DFT results

When Nb substituting for Hf (site 1 of 2) in Hf2InC (R3m) (1 in 14) is calculated with DFT (PBEsol), the substitution energy is 0.52 eV.

We ran r2SCAN meta-GGA on a (101̄0)-oriented surface of Zr₃CoAl₃Sn₂ (P6̄2m, hexagonal) (12.1 Å film) and found that its work function is 3.77 eV.

When an Oᵢ⁰ center in RuIr₃O₈ (Immm, orthorhombic) (24-atom cell) is calculated with DFT (PBEsol), the density of states within about 0.4 eV of the Fermi level is 0.485 states/eV per atom.

We ran DFT-LDA on ScZrSnC (P6̄m2, hexagonal) and found that its density of states within about 0.4 eV of the Fermi level is 0.363 states/eV per atom.

We ran r2SCAN meta-GGA on a Te_Br center (next to 2 Be) in CsBeBr₃ (Cmc2₁, orthorhombic) (1 in 18) and found that its substitution energy is 2.66 eV.

When an Al_Ga center in LaPd₂Ga (R3̄m, rhombohedral) (1 in 8) is calculated with r2SCAN+SOC, the density of states within about 0.4 eV of the Fermi level is 0.532 states/eV per atom.

When an Ag_Au center in BaMg₂Au₂ (I4/mmm, tetragonal) (1 in 10) is calculated with r2SCAN+rVV10, the density of states within about 0.4 eV of the Fermi level is 0.483 states/eV per atom.

When In₂Si₂O₇ (Fd3̄m, cubic) is calculated with HISS, the computed widest gap near the Fermi level is 4.824 eV and the computed gap between filled and empty levels is 4.824 eV.

We ran MACE-MPA-0 (machine-learned potential) on MgY₆Ru₅ (Immm, orthorhombic) and found that its lowest optical phonon at the zone centre (negative if imaginary) is 84.82 cm⁻¹.

We ran PET-OMAD-S (machine-learned potential) on a Ga_Sn center (site 2 of 2) in SnSiGe₂ (R3m, rhombohedral) (1 in 8) and found that its substitution energy is -0.23 eV.

We ran HSE06 hybrid DFT on an Ag_Cu center in CuInCrS₄ (Imma, orthorhombic) (1 in 4) and found that its density of states within about 0.4 eV of the Fermi level is 0.237 states/eV per atom, its spin polarisation near the Fermi level is 49.17 %, its net spin moment of the cell is 8.005 μB and its largest spin moment on one atom is 2.949 μB.

We ran DFT (PBEsol) on Pd₈SnSb₂ (C2/m, monoclinic) and found that its elastic Debye temperature is 240.9 K.